Calculated properties

Rb2CuCl3 in Pnma by r2SCAN meta-GGA -> mean atomic volume 28.6 Å3/atom
chalcopyrite CuBS<sub>2</sub>, hydrogen interstitial defect by the study of a defect (r²SCAN+rVV10, against HSE06's band edges) -> defect formation enthalpy at mid-gap E<sub>F</sub> under the growth conditions most favourable to the defect 2.13 eV, E<sub>f</sub>(H_i⁺, E<sub>F</sub> = E<sub>VBM</sub>) 1.24 eV